Simulation summary

[r²SCAN] 4H-SiC (P63mc), B on C's site next to P on C's site, 4H polytype, charge 0, on the C site with 4 Si at 1.89 Å and the C site with 4 Si at 1.88 to 1.90 Å: mean QTAIM charge q(C) of 5 atoms 4.1 Å from the centre of the defect = -2.73 e, Q_Si (Bader, single atom at r = 4.5 Å from the defect centre) = 2.73 e, Q_C (Bader, single atom at r = 4.7 Å from the defect centre) = -2.74 e